Simulation summary

With DFT (r2SCAN), we obtain for In2AlPN4 (Pm) (on the lattice of In2AlBN4) a mean distance to the closest neighbouring atom of 1.833 Å and a mean distance between the phosphorus site and the 2 closest atoms of 1.689 Å.